DFT results

crystal & symmetry & system & method & remark & result \\
\hline
ordered Sc0.75Al0.25N & Pm-3m & - & PET-MAD-S 1.6 (machine-learned potential) & - & lowest zone-center optical phonon frequency (negative if imaginary) -89.58 cm⁻¹ \\
In5P3As2 & R3m & - & PET-OMat-S (machine-learned potential) & - & lowest zone-center optical phonon frequency (negative if imaginary) 33.82 cm⁻¹ \\
Hf2ZrNbSe8 (hafnium zirconium niobium selenide) & P-4m2 & - & MACE-MPA-0 (machine-learned potential) & - & lowest zone-center optical phonon frequency (negative if imaginary) -34.42 cm⁻¹ \\
MoPdGe & P-62m & - & MACE-MPA-0 (machine-learned potential) & doubtful: it relaxed to a cell whose proportions differ from the given one's by over 8% & lowest zone-center optical phonon frequency (negative if imaginary) 63.34 cm⁻¹ \\
CCa3S & Pm-3m & - & PBEsol+D3(BJ) & - & lowest zone-center optical phonon frequency (negative if imaginary) -103.6 cm⁻¹ \\
K2NiF4-type HfO4Sr2 & - & - & DFT-PBEsol & doubtful & lowest zone-center optical phonon frequency (negative if imaginary) 45.94 cm⁻¹ \\
defect chalcopyrite CdGa2Se4 & I-4 & - & PET-OMat-S (machine-learned potential) & - & lowest zone-center optical phonon frequency (negative if imaginary) 62.44 cm⁻¹ \\
ordered Ge0.5Si0.5O2 & Cmmm & +4.5% shear, axes [001] and [010] & DFT (LDA) & - & lowest zone-center optical phonon frequency (negative if imaginary) 180.0 cm⁻¹; average electronic part of the relative permittivity 3.849; isotropically averaged refractive index n(λ → ∞) 1.962 \\
TaMoO4 (tantalum molybdenum oxide) & P2_1/c & - & MACE-MPA-0 (machine-learned potential) & doubtful: it relaxed to a cell whose proportions differ from the given one's by over 8% & lowest zone-center optical phonon frequency (negative if imaginary) 47.18 cm⁻¹ \\
Ge2O3 & Cmcm & - & rev-vdW-DF2 & - & lowest zone-center optical phonon frequency (negative if imaginary) -45.33 cm⁻¹ \\
BiVO4 (bismuth vanadium oxide) & P2/m & - & MACE-MPA-0 (machine-learned potential) & doubtful: it relaxed to a cell whose proportions differ from the given one's by over 8% & lowest zone-center optical phonon frequency (negative if imaginary) -54.65 cm⁻¹ \\
SSiZr & P4/nmm & -1% equibiaxial strain in (001) & DFT (LDA) & - & lowest zone-center optical phonon frequency (negative if imaginary) 138.5 cm⁻¹ \\
ordered W0.5Mo0.5SSe & P-6m2 & +3% equibiaxial strain in (0001) & PBE+D3(BJ) & - & lowest zone-center optical phonon frequency (negative if imaginary) 29.34 cm⁻¹ \\
InGaAlSb3 (indium gallium aluminum antimonide) & P3m1 & - & DFT (LDA) & - & lowest zone-center optical phonon frequency (negative if imaginary) 34.34 cm⁻¹ \\
TaIrNi & Pnma & - & DFT-PBEsol & - & lowest zone-center optical phonon frequency (negative if imaginary) 65.84 cm⁻¹ \\
BLiSe2 & P3m1 & +3% equibiaxial strain in (0001) & MACE-MPA-0 (machine-learned potential) & - & lowest zone-center optical phonon frequency (negative if imaginary) 79.75 cm⁻¹ \\
ordered Si0.5Ge0.5 & P2_1/m & -1% equibiaxial strain in (001) & MACE-MPA-0 (machine-learned potential) & - & lowest zone-center optical phonon frequency (negative if imaginary) 92.22 cm⁻¹ \\
Ge2LiO6Os & Fm-3m & - & MACE-MPA-0 (machine-learned potential) & - & lowest zone-center optical phonon frequency (negative if imaginary) -261.0 cm⁻¹ \\
Ru & - & +0.5% equibiaxial strain in (0001) & optB88-vdW & - & lowest zone-center optical phonon frequency (negative if imaginary) 185.7 cm⁻¹ \\
InGa2P3 (indium gallium phosphide) & P3m1 & - & GFN1-xTB (tight binding) & - & lowest zone-center optical phonon frequency (negative if imaginary) 50.61 cm⁻¹ \\
Ca3PSb & Pmm2 & -1.5% equibiaxial strain in (010) & DFT-PBEsol & - & lowest zone-center optical phonon frequency (negative if imaginary) 61.72 cm⁻¹ \\
ordered CsTa0.5Nb0.5O3 & P4/mmm & - & MACE-MPA-0 (machine-learned potential) & - & lowest zone-center optical phonon frequency (negative if imaginary) -340.5 cm⁻¹ \\
ordered Hg0.5Zn0.5Te & P3m1 & - & Stillinger-Weber (force field) & - & lowest zone-center optical phonon frequency (negative if imaginary) 45.25 cm⁻¹ \\
ScNbO4 (scandium niobium oxide) & I-4m2 & - & MACE-MPA-0 (machine-learned potential) & - & lowest zone-center optical phonon frequency (negative if imaginary) -68.89 cm⁻¹ \\